Simulation summary

We ran HSE on tetragonal rubidium lithium oxide (RbLiO) (I41/acd) and found that its computed least direct gap is 3.74 eV, its computed band gap with spin-orbit coupling is 3.73 eV, its density is 3.61 g/cm³ and its energy above competing phases is -3 meV/atom.

We ran HSE on monoclinic KPbBiTeO6 (P21) and found that its computed least direct gap is 3.38 eV and its computed band gap with spin-orbit coupling is 2.50 eV.

We ran HSE on cubic cesium silver aluminum fluoride (Cs2AgAlF6) (Fm-3m) and found that its computed least direct gap is 5.68 eV, its computed band gap with spin-orbit coupling is 5.60 eV, its density is 5.04 g/cm³ and its energy above competing phases is -18 meV/atom.

We ran HSE on Y2AgAlO5 (P-6m2) and found that its computed least direct gap is 4.74 eV.

When orthorhombic CuCdGeO4 (Pnma) is calculated with HSE, the computed least direct gap is 3.07 eV, the density is 5.75 g/cm³ and the energy above competing phases is 30 meV/atom.

We ran HSE on orthorhombic KAgPaAsSe2 (Cmcm) and found that its computed least direct gap is 1.52 eV and its computed band gap with spin-orbit coupling is 1.17 eV.

We ran HSE on rhombohedral calcium bismuth oxide (Ca4BiO6) (R3) and found that its computed least direct gap is 2.01 eV and its computed band gap with spin-orbit coupling is 1.70 eV.

We ran HSE on LiIn2Al2As3Se2 (I-4m2) and found that its computed least direct gap is 1.82 eV.